ωB97X-D3(BJ) gives the vapor-phase conversion of Ir(CH2CHCH2)(CO)3 into IrH(CH2CHCH2)(CH3O)(CO)3 via CH3OH oxidative addition a Hirshfeld charge on the Ir in the product of 0.18 e.